First-principles data

At the r2SCAN on r2SCAN+rVV10 geometries level, a missing O atom at the (010) 180° domain wall of ferroelectric orthorhombic HfO2 (space group Pca2₁) (Pbca-like wall, tetragonal distortion reversed, polar layers in registry, charge state 0, defect at (0.25, 0.75, 0.25) in the nonpolar parent cell, 3-fold coordinated O site, one defect per 53 Å² of wall area) (remark: not checked against measurements) shows a defect–domain-wall binding energy (positive = attractive) of 0.013 eV and an abs(ΔE) between the two domains of 0.001 eV.

At the r2SCAN-D4/SMD//B3LYP-D4 with no outer waters and a literature proton hydration energy level, the aqueous equilibrium [VO2Cl(H2O)3] + Cl⁻ + H⁺ ⇌ [VOCl2(OH)(H2O)2] + H2O (remark: not checked against measurements, and ωB97M-V/SMD's mean absolute error on binding constants is 8.1 log units) shows a base-10 logarithm of the equilibrium constant at 25 °C of 5.5.

At the harmonic transition-state theory on RPBE//rev-vdW-DF2 level, CH3CCH(ads) → CH3CC(ads) + H(ads) on the Mo(111) surface shows a decadic logarithm of the forward rate coefficient in s⁻¹ at 200 °C of 8.5, a decadic logarithm of the forward rate coefficient in s⁻¹ at 300 °C of 9.4, a decadic logarithm of the forward rate coefficient in s⁻¹ at 400 °C of 10.0, a lg(k_rev/s⁻¹) at 300 °C, site-normalised, unit coverages of 4.9 and a reactive sticking coefficient at 300 °C (log10) of 0.0.

According to PBEsol ΔSCF on r2SCAN geometries, an O atom (bonded to 1 Al at 1.82 Å, 2 Ti at 1.99 to 2.23 Å and 1 Hf at 2.08 Å; 1.0 Å outside the electrode's outer plane) in a stack of amorphous HfO2 layer between (001)-oriented Ti3AlC electrodes (remark: atoms' shifts narrowly missed their lab check; one small model of the interface; the stack's own moments are left out; the oxide's binding energies are probably too high) has a Fermi-level-referenced O 1s binding energy (calibrated with one measured line) of 531.21 eV.